First-principles data

* the gas-phase ion-pair formation e⁻ + In(NH2)2 → In(NH2)⁺ + NH2⁻ + e⁻: PBE0-D3(BJ)//ωB97X-D3(BJ) (remark: not checked against measurements) thermodynamic energy threshold E_thr at 0 K 8.48 eV